Computed values

Cu5Pt7 [P4mm] by HSE12s => density of states N(E) averaged over approximately EF ± 0.4 eV 0.538 states/eV per atom
Mg5YPt [Cmcm], Zn substituting for Pt, 1 in 6 by DFT-PBEsol => density of states N(E) averaged over approximately EF ± 0.4 eV 0.492 states/eV per atom
AuSn [Pnma] by TASK => density of states N(E) averaged over approximately EF ± 0.4 eV 0.369 states/eV per atom
Mo2WTaSe8 [Cm] by DFT (LDA) => density of states N(E) averaged over approximately EF ± 0.4 eV 0.317 states/eV per atom
AuCuAg12 [Cmmm] by DFT-PBEsol => density of states N(E) averaged over approximately EF ± 0.4 eV 0.264 states/eV per atom, mixing enthalpy with respect to I4/mmm Ag6Cu and I4/mmm Ag6Au -1.001 meV per atom
hexagonal Pd2Si, Al at the Pd position (11-fold site), doped with 8.33% aluminum by DFT-HSE06 => density of states N(E) averaged over approximately EF ± 0.4 eV 0.191 states/eV per atom
Mg2RuPt9 [P4/mmm], neutral B interstitial, 24-atom cell by DFT-HSE06 => density of states N(E) averaged over approximately EF ± 0.4 eV 0.616 states/eV per atom
Ir3Ru [Pm-3m], Cu at the Ir position, 1 in every 24 substituted by DFT-r2SCAN => density of states N(E) averaged over approximately EF ± 0.4 eV 0.850 states/eV per atom
TaS2 [R-3m], Zn at the Ta position, 1 in every 8 substituted by DFT-PBEsol => density of states N(E) averaged over approximately EF ± 0.4 eV 0.386 states/eV per atom
IrNi6Cu [P4/mmm], Fe substituting for Ni (next to 4 Ir and 8 Ni), 1 in 24 by DFT-PBEsol => density of states N(E) averaged over approximately EF ± 0.4 eV 1.453 states/eV per atom, spin polarisation in the vicinity of the Fermi level -19.23 %, maximum local spin moment 2.474 Bohr magnetons
Ni2ZnLi3Na3O6 [P31m] by DFT-r2SCAN => density of states N(E) averaged over approximately EF ± 0.4 eV 0.167 states/eV per atom, spin polarisation in the vicinity of the Fermi level -99.98 %, maximum local spin moment 1.553 Bohr magnetons, mixing enthalpy with respect to P3m1 NaLiZnO2 and P3m1 NaLiNiO2 13.14 meV per atom
Mn11Si5 [Pm-3m], Al at the Si position (site 1 of 3), 1 in every 10 substituted by DFT-PBEsol (remark: doubtful) => density of states N(E) averaged over approximately EF ± 0.4 eV 1.034 states/eV per atom, spin polarisation in the vicinity of the Fermi level 58.82 %, total spin magnetic moment of the cell 2.163 Bohr magnetons, maximum local spin moment 2.180 Bohr magnetons
Al5Ga2Ag [C2/m], neutral Ga-site vacancy, cell size N_atoms = 32 by MS0 => density of states N(E) averaged over approximately EF ± 0.4 eV 0.360 states/eV per atom
PdNb8 [I4/mmm], neutral H at an interstitial site, cell size N_atoms = 27 by r2SCAN+rVV10 => density of states N(E) averaged over approximately EF ± 0.4 eV 0.813 states/eV per atom
Ti4In9Hg [Pm], far pair by r2SCAN+SOC (remark: doubtful: the average over energy may be far from the value at the Fermi level itself, and can even change the other way) => density of states N(E) averaged over approximately EF ± 0.4 eV 0.678 states/eV per atom
Ti2Pt2NiCuAl2 [P-4m2], Ga substituting for Ni, 1 in 4 by N12 => density of states N(E) averaged over approximately EF ± 0.4 eV 0.549 states/eV per atom
Cu2SrO3 [Cmmm], Au at the Cu position, 1 in every 12 substituted by DFT-r2SCAN => density of states N(E) averaged over approximately EF ± 0.4 eV 0.292 states/eV per atom
covellite CuS by DFT-PBEsol => density of states N(E) averaged over approximately EF ± 0.4 eV 0.318 states/eV per atom
Mo5Al2 [R-3m] by DFT-r2SCAN => density of states N(E) averaged over approximately EF ± 0.4 eV 0.765 states/eV per atom
TaPtS2Se2, Cl substituting for Se (next to 2 Pt and 1 Ta) in a sheet, 6.25% Cl by DFT-PBEsol => density of states N(E) averaged over approximately EF ± 0.4 eV 0.354 states/eV per atom
Al2GaN2P [P3m1], neutral N-site vacancy (next to 1 Al and 3 Ga), cell size N_atoms = 24 by DFT-PBEsol => density of states N(E) averaged over approximately EF ± 0.4 eV 0.185 states/eV per atom
V7Ni [Im-3m], neutral V vacancy (next to 2 Ni and 6 V), 32-atom cell by DFT-PBEsol => density of states N(E) averaged over approximately EF ± 0.4 eV 1.366 states/eV per atom
Hf3Se4Te2 [P3m1], neutral Se-site vacancy (site 3 of 4), cell size N_atoms = 36 by HSE06+D3(BJ) => density of states N(E) averaged over approximately EF ± 0.4 eV 0.180 states/eV per atom
1T-HfTe2 [P-3m1] by SOGGA => density of states N(E) averaged over approximately EF ± 0.4 eV 0.275 states/eV per atom
L12 GaFe3, vanadium at the Fe position, 1 in every 24 substituted by DFT-r2SCAN (remark: doubtful) => density of states N(E) averaged over approximately EF ± 0.4 eV 0.441 states/eV per atom, spin polarisation in the vicinity of the Fermi level -22.04 %, total spin magnetic moment of the cell 52.79 Bohr magnetons, maximum local spin moment 2.604 Bohr magnetons
Hf3NiSi3 [C2/m], Ge substituting for Si (next to 7 Hf, 1 Ni and 1 Si), 1 in 18 by r2SCAN+SOC => density of states N(E) averaged over approximately EF ± 0.4 eV 0.416 states/eV per atom
Al3PdCa2 [P6_3/mmc], Na at the Ca position, 1 in every 12 substituted by rev-vdW-DF2 => density of states N(E) averaged over approximately EF ± 0.4 eV 0.425 states/eV per atom
ordered Sn0.25Si0.75 [C2/m], neutral native Sn interstitial, cell size N_atoms = 32 by DFT-PBEsol => density of states N(E) averaged over approximately EF ± 0.4 eV 0.236 states/eV per atom
BiLa14Mg [P4/mmm], neutral La-site vacancy (site 5 of 5), cell size N_atoms = 32 by mBEEF => density of states N(E) averaged over approximately EF ± 0.4 eV 1.376 states/eV per atom
Mo2Si5C7 [R3m] by r2SCAN+SOC => density of states N(E) averaged over approximately EF ± 0.4 eV 0.253 states/eV per atom
In3Y9N2 [P-3m1], Cl at the N position, 1 in every 4 substituted by HISS => density of states N(E) averaged over approximately EF ± 0.4 eV 0.652 states/eV per atom
Pd7Ta [C2/m], Au at the Pd position (next to 8 Pd and 4 Ta), 1 in every 28 substituted by r2SCAN+D3(BJ)-ATM+SOC => density of states N(E) averaged over approximately EF ± 0.4 eV 0.511 states/eV per atom